Q: What does HSE06+D3(BJ) give for InGaO3 (Cmc2_1, #36) (remark: without LO-TO splitting)?
A: The ω_max(Γ) is 742 cm^-1.

Task: estimate the vdW-DF-cx result for Si7C (Amm2, #38).
Answer: mean atomic volume 17.7 Å^3/atom

Q: What does MACE-MPA-0 (machine-learned potential) give for Ti2As (P4/nmm)?
A: The lowest ω_opt(Γ) (< 0 if imaginary) is 121.7 cm^-1.

Q: What does AM05 give for Mg2Si (Fm-3m) (-2% biaxial strain in the (111) plane)?
A: The calculated Eg is 0.00 eV.
In experiments on unstrained Mg2Si (cubic, Fm-3m), the band gap is 0.77 eV.

Task: estimate the HSE06 result for TaMo (Cmmm, #65).
Answer: DOS near EF (about ±0.2 eV) 0.588 states/eV per atom and Fermi-surface average of vF 8.079 10⁵ m/s

Task: estimate the LAK result for MoCuNi2 (I4/mmm, #139).
Answer: DOS near EF (about ±0.2 eV) 1.198 states/eV per atom and Fermi-surface average of vF 1.843 10⁵ m/s

Q: What does vdW-DF-cx give for Rb2HgZnF6 (Fm-3m, #225) (remark: doubtful: it includes the strain energy of another functional's geometry)?
A: The formation energy per atom is -2.45 eV atom⁻¹.

Task: estimate the SOGGA result for delta-AuSn (P6_3/mmc, #194) (+0.5% uniaxial strain along [11-20]).
Answer: DOS near EF (about ±0.2 eV) 0.319 states/eV per atom and Fermi-surface average of vF 11.29 10⁵ m/s

Q: What does WC give for Zr2CoNi (P21/m) (at 12 GPa)?
A: The DOS near EF (about ±0.2 eV) is 0.766 states/eV per atom.

Task: estimate the r²SCAN result for Fe2PbO4 (Fd-3m, #227) (remark: not the ground state; without LO-TO splitting).
Answer: ω_max(Γ) 589 cm^-1

Q: What does HSE06 give for CaScCu2Pb2 (P-3m1, #164) (+0.5% biaxial strain in the (0001) plane)?
A: The lowest ω_opt(Γ) (< 0 if imaginary) is 54.31 cm^-1.

Task: estimate the PBEsol+D3(BJ) result for GaAl6P7 (R3m, #160).
Answer: calculated Eg 1.33 eV